## Ga2In2P3As, thin film exposing the (11-20) face, thickness: approx. 10 Å, indexing: ordered cell
hybrid DFT (HSE06) results
EA: 3.51 eV

## In8TeS2Se5, free-standing 2D crystal
r²SCAN+D3(BJ)-ATM results
remark: doubtful
EA: 4.19 eV

## InSc2N3 (Pmmn, orthorhombic), (010)-oriented surface, 9.1 Å thick
DFT (LDA) results
EA: 3.34 eV

## AuHS (Aem2), sheet, 3 layers
HSE12 results
EA: 2.37 eV

## NiCl2 (P6_3mc, hexagonal), free-standing 2D crystal, 2-layer
rVV10 results
EA: 5.68 eV

## ordered In0.2Al0.8P (I-4, tetragonal), (100)-oriented surface, 17.5 Å thick
r²SCAN+D3(BJ)-ATM results
EA: 4.22 eV

## Sr3As2 (P-3m1, trigonal), (0001)-oriented surface, 13.5 Å thick
hybrid DFT (HSE06) results
EA: 1.65 eV

## B4PAs2Sb (Cm, monoclinic), (010)-oriented surface, 6.8 Å thick
EV93 results
EA: 4.36 eV

## AlSiCN (P3m1, trigonal), (11-20)-oriented surface, 7.7 Å thick
MVS results
EA: 2.88 eV

## GaYSe2 (R-3m, rhombohedral), (11-20)-oriented surface, 8.1 Å thick
BEEF-vdW results
EA: 3.32 eV

## Sn2MgSb2 (Cmc2_1, orthorhombic), (110)-oriented surface, 9.1 Å thick
DFT-PBEsol results
EA: 4.02 eV

## YScN2 (I41/amd), (110) surface, 16.6 Å film
hybrid DFT (HSE06) results
EA: 2.20 eV